Crystal  Symmetry  Theory  Magnetic moment per atom [μ_B/atom]
HgLi2O4Si  I-42m, #121  r²SCAN  0.00